Calculated properties

* a-Si3N4 slab terminated by NH2 (4.3 nm⁻²) and NH (4.3 nm⁻²), reaction [C2H3O2]* + MoF6 → F* + [C2H3O2]MoF5 at a full inhibitor layer of acetic acid (bound by AcOH + NH2* → C2H3O2* + NH3; 4.3 per nm²), 1.16 nm² cell, gas at 10 Pa: transition-state theory on optB88-vdW//r2SCAN+rVV10 (remark: not checked against measurements; from a constrained structure, not a true saddle; its edge-sharing tetrahedra may be unusually reactive; one patch of a glass that a learned potential made; the slab has a lower form; with estimated vibrations) log10(r_net / s⁻¹) per site at 250 °C, competing reactions neglected -6.1, log10(r_net / s⁻¹) per site at 400 °C, competing reactions neglected -4.8, log10(r_net / s⁻¹) per site at 550 °C, competing reactions neglected -3.9
* adsorbed H2 on Ir(111): rev-vdW-DF2 ΔE_ZPE upon adsorption 0.02 eV, net QTAIM charge on the adsorbate -0.01 e, work function change upon adsorption at one adsorbate per 1.03 nm² -0.03 eV, highest adsorbate normal-mode frequency (harmonic approximation) 4254 1/cm
* alpha-Ga2O3 (R-3c), P on Ga's site, neutral, 1e20 defects/cm³, averaged over directions: PBEsol (partly with r2SCAN force constants) + T-matrix and Boltzmann transport (remark: the same calculation in r2SCAN missed its lab check) κ_L (300 K, boundary MFP 20 nm) 5.19 W/m·K, κ_L (300 K, boundary MFP 100 nm) 7.75 W/m·K, κ_L (300 K, boundary MFP 1000 nm) 11.2 W/m·K
* reaction Ru(acac)* → Ru* + acac* on Al-terminated RuAl(100), acac: acetylacetonate: rev-vdW-DF2 (remark: this method puts whole depositions too far uphill) reaction energy at infinite separation of the adsorbed species 0.35 eV
* 4H-SiC, N_i, net spin 1 μB at charge 0 and 0 μB at charge -1, in a metastable form at charge 0: DD-r2SCAN (remark: the carrier changes its orbital on the way; such barriers missed their lab check, and real ones can be far lower) Marcus barrier for electron capture in charge state 0 0.00 eV
* the reaction Mo(CH2CHCH2)Cp(CO)2(g) + 3 CH3OH(g) → Mo(s) + 8/3 CH3CHCH2(g) + 3 HCHO(g) + 2 CO(g): ωB97M(2) with measured sublimation enthalpies (remark: the same calculation in ωB97M-V missed its lab check) ΔH_298K for the reaction 2.93 eV
* wurtzite AlN (P63mc), Ag on Al's site, charge -2, no free-carrier scattering, 1e20 defects/cm³, averaged over directions: PBEsol (partly with r2SCAN force constants) + T-matrix and Boltzmann transport (remark: the same calculation in r2SCAN missed its lab check on dopants that give free carriers; the defect's scattering is probably a little low; from a small supercell, whose images affect the defect strongly) lattice thermal conductivity κ_L at 300 K including only the force-constant perturbation of the defect 144 W/m·K
* amorphous HfO2 with 6.7 OH per nm², surface Hf atom (bonded to 6 O, and to Cl of the adsorbate; 1.4 Å below the adsorbate-free surface's top heavy atom) beside intact adsorbed TaCl5, coverage 0.84 per nm²: r2SCAN on r2SCAN+rVV10 geometries (remark: one small patch, and a learned potential made the glass; a bond of the surface opens) Bader atomic charge q(Hf) in the electronic ground state 2.65 e, final-state Bader charge of Hf, including the core-hole charge 2.78 e
* H-covered Si(111) with one adatom bound to each topmost Si, etch step (*Si)3Si• + NF3(g) → (*Si)3SiF + NF2(g) (the dangling bond taking F from NF3), 1.15 nm² cell: r2SCAN+rVV10 change in outward dipole moment per cell from the initial surface to the transition state 0.01 e Å, Hirshfeld (stockholder) charge of the reacting silicon atom in the activated complex 0.04 e, Hirshfeld (stockholder) charge of the reacting nitrogen atom in the activated complex 0.21 e, Hirshfeld (stockholder) charge of the reacting fluorine atom in the activated complex -0.12 e, change in perpendicular dipole moment per cell from the starting surface to the end of the step (positive towards the vacuum, any evolved gas removed) -0.12 e Å
* rhombohedral GaInZnO4 (R3m, No. 160), B_Ga, ordered model, charge +2, B relaxed off the site, no free-carrier scattering, 1e20 defects/cm³, averaged over directions: r2SCAN + T-matrix and Boltzmann transport (remark: this method missed its lab check on dopants that give free carriers; the defect's scattering is probably a little low; the real, disordered material conducts heat much less well) κ_L (300 K, boundary MFP 20 nm) 4.37 W/m·K, κ_L (300 K, boundary MFP 100 nm) 6.88 W/m·K, κ_L (300 K, boundary MFP 1000 nm) 11.0 W/m·K
* Si vacancy near the pseudomorphic Si0.5Ge0.5/Si(001) interface, 2.0 Å into the Si from interface 1, at a site bonded to 4 Si: TASK (remark: one site in one model; a metastable level in HSE06; a nearby site is lower; a lower state of another sort isn't counted; the same calculation in HSE06 missed its lab check) ε(0/-1) − E_VBM, Si0.5Ge0.5 0.16 eV, ε(-1/-2) − E_VBM, Si0.5Ge0.5 0.06 eV
* gas-phase reaction Te(OiPr)2 → Te(OH)(OiPr) + propene: r2SCAN-D4//PBE0-D3(BJ) (remark: not checked against measurements) enthalpy of activation at 298 K (one step) 201.9 kJ mol⁻¹
* reaction AlCpI2* → AlCpI* + I* on Al-terminated θ-CuAl2(001): optB88-vdW//rev-vdW-DF2 (remark: this method puts whole depositions too far uphill; an adsorbate has partly split) reaction energy at infinite separation of the adsorbed species 0.22 eV
* a-Al2O3 (7.2 OH/nm²), reaction OH* + CF3COOH → O2CCF3* + H2O, 1.11 nm² cell: ωB97M-V//r2SCAN+rVV10 (remark: not checked against measurements; one patch of a glass that a learned potential made; the slab has a lower form) reaction energy to the adsorbed products, relative to the separated reactants -1.41 eV, E(separated products) − E(separated reactants) -0.01 eV, ΔE_des (gaseous product) 1.40 eV
* SiF2 on Si0.5Ge0.5(100)-(2×1):H, one H on every dimer atom, coverage 0.82 per nm², intact: r2SCAN+rVV10 (remark: one random arrangement of the alloy; at best metastable, as a reacted form is lower in r2SCAN+rVV10) net atoms-in-molecules (Bader) charge on the adsorbate -0.07 e, change in vacuum level on adsorption 0.15 eV
* orthorhombic Ta3N5, C_Ta, on the 8f site with 6 N neighbours at a mean 2.09 Å: r²SCAN Q_Bader(C), q = +3 1.23 e, Q_Bader(C), q = -1 1.39 e